crystal; space group; system; functional; calculated direct band gap [eV]
LiF2H; R-3m; +2% biaxial strain in the (0001) plane, other dimensions held; GW (G0W0 from PBE); 12.27